DFT results

tetragonal AgAuInBS₄ (I4̄, no. 82) by DFT-r2SCAN (remark: doubtful: the cell and its end members may not have kept one structure) → mixing enthalpy with respect to I4̄ Ag₂InBS₄ and I4̄ Au₂InBS₄ -2.685 meV per atom